DFT results

Calculations on the reaction IrH(CO)3* + H* → Ir(CO)3* + H2* on Ir(111) with harmonic transition-state theory on optB88-vdW//rev-vdW-DF2 (remark: the same calculation in rev-vdW-DF2 missed its lab check on barriers; a lower path, on which other bonds change too, may exist) yield a log10 of the forward rate constant in site⁻¹ s⁻¹ at 200 °C and unit coverages of 4.7, a log10 of the forward rate constant in site⁻¹ s⁻¹ at 300 °C and unit coverages of 6.4, a log10 of the forward rate constant in site⁻¹ s⁻¹ at 400 °C and unit coverages of 7.6 and a log10 of the reverse rate constant in s⁻¹ at 300 °C, per site at unit coverages of 8.7. With harmonic transition-state theory on r²SCAN+rVV10//rev-vdW-DF2, we obtain for CNC(CH₃)NC* → CH₃CNC* + CN* on Ru(101̄5) (remark: the same calculation in rev-vdW-DF2 missed its lab check on barriers) a log10 kf(200 °C) in s⁻¹ of 6.7, a log10 kf(300 °C) in s⁻¹ of 7.9, a log10 kf(400 °C) in s⁻¹ of 8.7 and a log10 of the reverse rate constant in s⁻¹ at 300 °C, per site at unit coverages of 0.6. Calculations on the surface reaction CH3CH2I_ads → CH2CH2I_ads + H_ads on single-crystal Ni(111) with harmonic transition-state theory on rev-vdW-DF2 (remark: this method missed its lab check on barriers; further bonds break past the saddle) yield a log10 kf(200 °C) in s⁻¹ of 4.6, a log10 kf(300 °C) in s⁻¹ of 6.0, a log10 kf(400 °C) in s⁻¹ of 7.0, a log10 of the reverse rate constant in s⁻¹ at 300 °C, per site at unit coverages of 12.3 and a log10 of the reaction probability per gas-surface collision at 300 °C of -0.9. Calculations on H2O(ads) → OH(ads) + H(ads) on Si-terminated RhSi(011) (MnP type, axes b < a < c) with harmonic transition-state theory on r²SCAN+rVV10//rev-vdW-DF2 (remark: the same calculation in rev-vdW-DF2 missed its lab check on barriers) yield a log10 kf(200 °C) in s⁻¹ of 10.5, a log10 kf(300 °C) in s⁻¹ of 10.8, a log10 kf(400 °C) in s⁻¹ of 11.0, a log10 of the reverse rate constant in s⁻¹ at 300 °C, per site at unit coverages of 2.0 and a log10 of the reaction probability per gas-surface collision at 300 °C of 0.0. Calculations on B atom transfer from adsorbed BBB to the Al-terminated RuAl(100) surface, leaving B2* with harmonic transition-state theory on rev-vdW-DF2 (remark: this method missed its lab check on barriers; the saddle has no imaginary mode on a rigid slab) yield a log10 kf(200 °C) in s⁻¹ of -7.1, a log10 kf(300 °C) in s⁻¹ of -3.6, a log10 kf(400 °C) in s⁻¹ of -1.2 and a log10 of the reverse rate constant in s⁻¹ at 300 °C, per site at unit coverages of 12.6. Calculations on HCO* → CH* + O* on the N-terminated ε-TaN(10-11) surface with harmonic transition-state theory on RPBE//rev-vdW-DF2 yield a log10 kf(200 °C) in s⁻¹ of 0.5, a log10 kf(300 °C) in s⁻¹ of 2.8, a log10 kf(400 °C) in s⁻¹ of 4.4 and a log10 of the reverse rate constant in s⁻¹ at 300 °C, per site at unit coverages of -11.2. With harmonic transition-state theory on rev-vdW-DF2, we obtain for Cl atom transfer from adsorbed AlH3Cl to the Al-terminated Al3Ti(110) surface, leaving AlH3* (remark: this method missed its lab check on barriers) a log10 kf(200 °C) in s⁻¹ of 9.0, a log10 kf(300 °C) in s⁻¹ of 9.6, a log10 kf(400 °C) in s⁻¹ of 10.1 and a log10 of the reverse rate constant in s⁻¹ at 300 °C, per site at unit coverages of 11.0. With harmonic transition-state theory on rev-vdW-DF2, we obtain for H atom transfer from adsorbed SiH2 to the Si-terminated NbSi2(10-12) surface, leaving SiH* (remark: this method missed its lab check on barriers) a log10 kf(200 °C) in s⁻¹ of 13.0, a log10 kf(300 °C) in s⁻¹ of 13.1, a log10 kf(400 °C) in s⁻¹ of 13.1 and a log10 of the reverse rate constant in s⁻¹ at 300 °C, per site at unit coverages of 9.7. Calculations on H atom transfer from adsorbed C2H2 to the Si-terminated NiSi2(111) surface, leaving CHC* with harmonic transition-state theory on rev-vdW-DF2 (remark: this method missed its lab check on barriers) yield a log10 kf(200 °C) in s⁻¹ of -1.2, a log10 kf(300 °C) in s⁻¹ of 1.4, a log10 kf(400 °C) in s⁻¹ of 3.2, a log10 of the reverse rate constant in s⁻¹ at 300 °C, per site at unit coverages of 7.4 and a log10 of the reaction probability per gas-surface collision at 300 °C of -0.2. Calculations on the surface reaction Mo(PF2)2(PF3)_ads → Mo(PF2)(PF3)_ads + PF2_ads over Mo(110) with harmonic transition-state theory on r²SCAN+rVV10//rev-vdW-DF2 (remark: the same calculation in rev-vdW-DF2 missed its lab check on barriers; a ligand is bound by another atom than usual; further bonds break past the saddle) yield a log10 kf(200 °C) in s⁻¹ of 5.5, a log10 kf(300 °C) in s⁻¹ of 6.7 and a log10 kf(400 °C) in s⁻¹ of 7.6. With harmonic transition-state theory on optB88-vdW//rev-vdW-DF2, we obtain for the reaction Al(Cp)* → Al* + (Cp)* on Al-terminated γ-TiAl(110) (remark: the same calculation in rev-vdW-DF2 missed its lab check on barriers) a log10 kf(200 °C) in s⁻¹ of 2.7, a log10 kf(300 °C) in s⁻¹ of 4.4, a log10 kf(400 °C) in s⁻¹ of 5.7, a log10 of the reverse rate constant in s⁻¹ at 300 °C, per site at unit coverages of 11.0 and a log10 of the reaction probability per gas-surface collision at 300 °C of 0.0. With harmonic transition-state theory on RPBE//rev-vdW-DF2, we obtain for the reaction CH3CH2CH2* → CH3CHCH2* + H* on Si-terminated CoSi2(111) a log10 kf(200 °C) in s⁻¹ of 0.5, a log10 kf(300 °C) in s⁻¹ of 2.7, a log10 kf(400 °C) in s⁻¹ of 4.2 and a log10 of the reverse rate constant in s⁻¹ at 300 °C, per site at unit coverages of 9.6. Calculations on Mo–H bond scission in MoH* to give Mo* and H* on Si-terminated hexagonal MoSi2(10-11) with harmonic transition-state theory on rev-vdW-DF2 (remark: this method missed its lab check on barriers; the barrier may be too low, as DFT didn't follow the whole path) yield a log10 kf(200 °C) in s⁻¹ of 8.9, a log10 kf(300 °C) in s⁻¹ of 9.7, a log10 kf(400 °C) in s⁻¹ of 10.2 and a log10 of the reverse rate constant in s⁻¹ at 300 °C, per site at unit coverages of 7.8. With harmonic transition-state theory on optB88-vdW//rev-vdW-DF2, we obtain for Mo(NH)I2* dissociation to MoI2* + NH* on β-Mo2N(001) (Mo/N termination) (remark: the same calculation in rev-vdW-DF2 missed its lab check on barriers; the program warned about an electronic state) a log10 kf(200 °C) in s⁻¹ of 4.1, a log10 kf(300 °C) in s⁻¹ of 5.6, a log10 kf(400 °C) in s⁻¹ of 6.6 and a log10 of the reverse rate constant in s⁻¹ at 300 °C, per site at unit coverages of 6.9. Calculations on the reaction CH3NH* → CH3* + NH* on Al/Ir-terminated IrAl(110) with harmonic transition-state theory on rev-vdW-DF2 (remark: this method missed its lab check on barriers; a lower path, on which other bonds change too, may exist) yield a log10 kf(200 °C) in s⁻¹ of -6.2, a log10 kf(300 °C) in s⁻¹ of -2.7, a log10 kf(400 °C) in s⁻¹ of -0.1 and a log10 of the reverse rate constant in s⁻¹ at 300 °C, per site at unit coverages of -5.4. Calculations on the elementary step CH3N* → CH3* + N* at the Al/Ni-terminated (110) surface of NiAl with harmonic transition-state theory on rev-vdW-DF2 (remark: this method missed its lab check on barriers) yield a log10 kf(200 °C) in s⁻¹ of -6.4, a log10 kf(300 °C) in s⁻¹ of -2.9, a log10 kf(400 °C) in s⁻¹ of -0.4 and a log10 of the reverse rate constant in s⁻¹ at 300 °C, per site at unit coverages of 1.8.